Q: What does rev-vdW-DF2 give for PF2 on Al/Ru-terminated RuAl(110)?
A: The shortest P–Ru bond length between adsorbate and surface is 2.25 Å, the shortest P–Al bond length between adsorbate and surface is 2.81 Å and the maximum F-P bond length within the adsorbate is 1.62 Å.